Simulation summary

Crystal	Space group	Theory	Remark	Result
Sr3Ga2HfO8	P-3m1	DFT-r2SCAN	-	mean Bader effective charge QB of Sr 1.63 e; mean Bader effective charge QB of Ga 1.89 e; mean Bader effective charge QB of Hf 2.68 e; mean Bader effective charge QB of O -1.42 e
C13H9BrF5N	Pc	r2SCAN+rVV10	-	theoretical smallest direct band-gap energy Eg,dir 4.01 eV
Mg5AgIn8	I-4	DFT-r2SCAN	-	volume-normalized absorption cross section of a small nanosphere in water (400–700 nm) 6.4 μm²/μm³; volume-normalized absorption cross section of a small nanosphere in water (700–1350 nm) 1.7 μm²/μm³
Ca2YHfBi4	P2/m	r2SCAN+rVV10	-	mean Bader effective charge QB of Ca 1.39 e; mean Bader effective charge QB of Y 1.67 e; mean Bader effective charge QB of Hf 1.57 e; mean Bader effective charge QB of Bi -1.51 e
C4H5NO3	P212121	r2SCAN+rVV10	-	splitting of the top two valence bands 0.00 eV
Tl2BaRuF8	P2/m	DFT-r2SCAN	-	distance to the convex hull 68 meV atom⁻¹; E_coh 4.16 eV/atom; volumetric mass density 5.95 g/cm3; heat of formation with spin-orbit effects included -2.498 eV/atom
YRhAu2	P4/mmm	DFT-r2SCAN	-	N(EF) 0.14 per eV per atom
Ca4IrCu	C2/c	DFT-r2SCAN	-	bare intraband plasma frequency ħω_p 2.68 eV; smallest eigenvalue of the unscreened plasma frequency tensor 2.42 eV; lowest bulk plasmon energy 10.18 eV; −Re(ε)/Im(ε) at a wavelength of 633 nm 0.57; solar absorptivity of the opaque material 40 %; T_lum (film thickness 10 nm) 43 %
YAu3F12	R-3c	r2SCAN shifted to the HSE06 gap	-	photon energy at which the direct absorption coefficient reaches 1 μm⁻¹ 4.53 eV; theoretical absorption threshold measured from the band-gap energy 0.22 eV; photon energy at which the direct absorption coefficient reaches 10 μm⁻¹ 5.89 eV; linear absorption coefficient (direct transitions, 589 nm) 0.00 per μm; photovoltaic efficiency limit of a 0.5 μm film from direct optical transitions 0.0 %
Li4TmY3Se8	R-3m	r2SCAN shifted to the HSE06 gap	4f levels left out	theoretical absorption threshold measured from the band-gap energy 1.15 eV; photon energy at which the direct absorption coefficient reaches 10 μm⁻¹ 3.60 eV; linear absorption coefficient (direct transitions, 589 nm) 0.00 per μm; photovoltaic efficiency limit of a 0.5 μm film from direct optical transitions 0.9 %
Ca5Si2Sb	I4/mcm	DFT-r2SCAN	-	C11 94.7 GPa; C12 22.4 GPa; C13 24.6 GPa; C33 66.3 GPa; C44 36.1 GPa; C66 39.8 GPa
MnSbTe	P3m1	r2SCAN+rVV10	-	max. atomic-sphere spin moment ms 3.59 Bohr magnetons
Zr2Rh3Zn	P-3m1	DFT-r2SCAN	-	N(EF) 0.68 per eV per atom
fcc Fe23B6	-	DFT-r2SCAN	-	N(EF) 0.51 per eV per atom
FePd5P	P4/mmm	DFT-r2SCAN	-	bulk modulus B 184 GPa
(NO2)AsF6	C2/m	r2SCAN+rVV10	-	n(O 2p) per atom summed over filled states 3.9; mean energy of the filled oxygen 2p states measured from the valence band edge -6.45 eV; n(F 2p) per atom summed over filled states 5.6; mean energy of the filled fluorine 2p states measured from the valence band edge -1.70 eV